{"compound": "SrLa4Pt4", "system": "thin (100)-oriented layer, ~10 Å thick, indexed on the ordered crystal's axes, outermost La replaced by Sc", "method": "DFT (r2SCAN)", "density of states N(E) averaged over approximately EF ± 0.2 eV [states/eV per atom]": 0.701}
{"compound": "(10-10) ZrCu2Ga surface", "space_group": "P63/mmc, No. 194", "system": "film thickness 3.6 Å", "method": "DFT-LDA", "density of states N(E) averaged over approximately EF ± 0.2 eV [states/eV per atom]": 0.939}
{"compound": "(100) Pd3Cu7 surface", "space_group": "C2/m, No. 12", "system": "film thickness 12.9 Å", "method": "hybrid DFT (HSE06)", "density of states N(E) averaged over approximately EF ± 0.2 eV [states/eV per atom]": 0.222}
{"compound": "(101) La4YAu5 surface", "space_group": "P4/mmm, No. 123", "system": "film thickness 14.4 Å", "method": "DFT (PBEsol)", "density of states N(E) averaged over approximately EF ± 0.2 eV [states/eV per atom]": 0.832}
{"compound": "(110) Mn3FeNi2 surface", "space_group": "P4/mmm, No. 123", "system": "film thickness 6.0 Å", "method": "HISS", "density of states N(E) averaged over approximately EF ± 0.2 eV [states/eV per atom]": 0.209, "spin polarization near the Fermi level [%]": 19.78, "maximum atom-resolved spin moment [μ_B]": 4.221}
{"compound": "Mg2Zr2Zn", "space_group": "I4/mmm, No. 139", "method": "TM", "density of states N(E) averaged over approximately EF ± 0.2 eV [states/eV per atom]": 0.692}
{"compound": "(101) IrRh4Al5 surface", "space_group": "P4/mmm, No. 123", "system": "film thickness 11.7 Å", "method": "HSE03", "density of states N(E) averaged over approximately EF ± 0.2 eV [states/eV per atom]": 0.343}
{"compound": "ScTiSi", "system": "(001) film, about 7 Å thick (on the ordered crystal's own axes), with Zr for the outermost Sc", "method": "DFT (r2SCAN)", "remark": "doubtful", "density of states N(E) averaged over approximately EF ± 0.2 eV [states/eV per atom]": 1.094}
{"compound": "(010) TaSn2 surface", "space_group": "Fddd, No. 70", "system": "film thickness 7.3 Å", "method": "DFT-LDA", "density of states N(E) averaged over approximately EF ± 0.2 eV [states/eV per atom]": 0.644}
{"compound": "(100) Pt2CuZn surface", "space_group": "I4/mmm, No. 139", "system": "film thickness 9.9 Å", "method": "DFT-LDA", "density of states N(E) averaged over approximately EF ± 0.2 eV [states/eV per atom]": 0.355}
{"compound": "Mo2CrRuN4", "space_group": "P3m1", "system": "(11-20) surface, 4.2 Å film", "method": "hybrid DFT (HSE06)", "density of states N(E) averaged over approximately EF ± 0.2 eV [states/eV per atom]": 0.243}
{"compound": "Cu3GeO4", "system": "thin (010)-oriented layer, ~11 Å thick, indexed on the ordered crystal's axes, outermost O replaced by S", "method": "DFT (PBEsol)", "density of states N(E) averaged over approximately EF ± 0.2 eV [states/eV per atom]": 0.490, "spin polarization near the Fermi level [%]": -33.51, "maximum atom-resolved spin moment [μ_B]": 0.259}
{"compound": "TiAl5", "space_group": "C2/m", "method": "DFT (r2SCAN)", "density of states N(E) averaged over approximately EF ± 0.2 eV [states/eV per atom]": 0.633}
{"compound": "(10-10) Zr2Fe3Si surface", "space_group": "P63/mmc, No. 194", "system": "film thickness 8.5 Å", "method": "DFT (PBEsol)", "density of states N(E) averaged over approximately EF ± 0.2 eV [states/eV per atom]": 0.905, "spin polarization near the Fermi level [%]": -22.09, "maximum atom-resolved spin moment [μ_B]": 2.140}
{"compound": "(11-20) Ti6NO2 surface", "space_group": "P-31m, No. 162", "system": "film thickness 7.7 Å", "method": "hybrid DFT (HSE06)", "density of states N(E) averaged over approximately EF ± 0.2 eV [states/eV per atom]": 0.643}
{"compound": "(100) Ta4CS5 surface", "space_group": "C2/m, No. 12", "system": "film thickness 21.9 Å", "method": "DFT (PBEsol)", "density of states N(E) averaged over approximately EF ± 0.2 eV [states/eV per atom]": 0.236}